Task: estimate the HSE06 on r²SCAN geometries result for a Zn atom (bonded to 5 O; 3.69 Å from the defect) at an O vacancy holding two H (charge +2; as one H on metal and a hydroxyl; the missing O was bonded to 3 In and 1 Zn; nearest metals In at 2.0 Å, In at 2.3 Å, In at 2.4 Å, Zn at 2.4 Å and Zn at 3.0 Å) in amorphous InGaZnO$_4$ (remark: such values missed their lab check; a learned potential made the glass).
Answer: QCC C_Q for Zn-67 31.2 MHz